DFT results

r²SCAN run on GaAs finished: length of lattice vector a = 5.670 angstrom [observed: a = 5.65 Å (zincblende, 298 K)]
revTPSS run on Cr2(SO4)3 (R-3) finished: length of lattice vector a = 8.194 angstrom, lattice constant c = 22.198 angstrom [observed: a = 8.132, c = 21.943 Å (hexagonal)]
revPBE+D3 run on cubic K4Si23 (Pm-3n) finished: length of lattice vector a = 10.185 angstrom [observed: a = 10.275 Å (clathrate I)]
r²SCAN run on anti-ReO3 Cu3N finished: length of lattice vector a = 3.793 angstrom [observed: a = 3.807 Å (ReO3 type)]